DFT results

rhombohedral Li<sub>2</sub>TaNbO<sub>6</sub> in R3, rhombohedral by PBEsol => θ<sub>D</sub> from the mean sound velocity 544.8 K
monoclinic ordered Ge<sub>0.5</sub>Si<sub>2.5</sub>P<sub>4</sub> in Pm, monoclinic by PBE => avg. distance from P to its 3 NNs 2.281 Å
ZrTiO4 in I-4m2, neutral Ti vacancy, 30-atom cell, from the pure elements by PBE => E<sub>form</sub> 14.9 eV
monoclinic ordered Sn<sub>0.5</sub>Ge<sub>0.5</sub>Se<sub>2</sub> in C2/m, monoclinic by PBE+D3(BJ) => E<sub>form</sub> -0.3 eV atom⁻¹
tetragonal Li<sub>2</sub>LuCl<sub>5</sub> in I4/m, tetragonal, (100) facet, 4.0 Å film by RPBE => conduction band minimum below the vacuum level 4.5 eV
hexagonal InBi (indium bismuthide) in P6<sub>3</sub>/mmc, hexagonal, (11-20) facet, 8.7 Å film by PET-OMAD-S (machine-learned potential) => surface formation energy 0.2 J m-2
ScCl3 in R-3, sheet, 4 layers by r²SCAN+rVV10 => ionization potential (IP) 8.4 eV
orthorhombic Li<sub>2</sub>AgF<sub>5</sub> in Cmcm, orthorhombic by PBE => E<sub>form</sub> -2.0 eV atom⁻¹
orthorhombic WTiO<sub>4</sub> in Pmmm, orthorhombic by PBE => mean density of states in a window of roughly ±0.4 eV centred on E<sub>F</sub> 0.473 states/eV per atom
B2 cobalt aluminide in Pm-3m, cubic, (110) facet, 14.1 Å film by LDA => mean density of states in a window of roughly ±0.2 eV centred on E<sub>F</sub> 0.528 states/eV per atom
tetragonal La<sub>4</sub>MnFe<sub>3</sub>Si<sub>4</sub> in I-42m, tetragonal by PBEsol => density ρ 6.381 g/cm^3, average nearest-neighbor distance 2.538 Å, cell parameter a 5.725 Å, c-axis length 14.14 Å, avg. distance from Fe to its 4 NNs 2.311 Å, avg. distance from Mn to its 4 NNs 2.350 Å
tetragonal BeZnO<sub>2</sub> in I-42d, tetragonal, (110) facet, 6.1 Å film by PBE => calculated band gap 2.7 eV